Crystal	Case	Theory	Remark	Result
thermal ALD of Ni on Ni(111) from Ni(CO)4, then O2	doses: 10 Pa for 2 s then 100 Pa for 10 s, with 5 s purges	a mean-field microkinetic model on RPBE//rev-vdW-DF2 (worse than guessing on published processes)	this model missed its lab check; the growth of metal is probably false, as such processes give oxides; the model has no sink for the precursor's carbon, so any that stays limits growth; saturation is unsure, as dense layers rebuild the surface; unlimited, CVD-like growth from an endless supply of gas	net Ni gain per ALD cycle at a substrate temperature of 100 °C 740 atoms/nm²; net Ni gain per ALD cycle at a substrate temperature of 200 °C 80000 atoms/nm²; net Ni gain per ALD cycle at a substrate temperature of 300 °C 170000 atoms/nm²; net Ni gain per ALD cycle at a substrate temperature of 400 °C 160000 atoms/nm²
three-step thermal ALD of NiSi on Ni,Si-terminated NiSi (010) (b < a < c) with Ni(CH2CHCH2)2 first, SiH4 second and H2 third	doses: 10 Pa for 2 s then 100 Pa for 10 s then 100 Pa for 10 s, with 5 s purges	a mean-field microkinetic model on rev-vdW-DF2 (worse than guessing on published processes)	this model missed its lab check; growth from the precursor alone may be false; the precursor already loosens a ligand as it lands; the model has no sink for the precursor's carbon, so any that stays limits growth; saturation is unsure, as dense layers rebuild the surface; by-products leave only because the model's crowding weakens their binding; unlimited, CVD-like growth from an endless supply of gas, off the film's composition, with solid C favoured; the precursor alone deposits more if its residues can form a compound	net Ni gain per ALD cycle at a substrate temperature of 200 °C 5.9 atoms/nm²; net Si gain per ALD cycle at a substrate temperature of 200 °C 12 atoms/nm²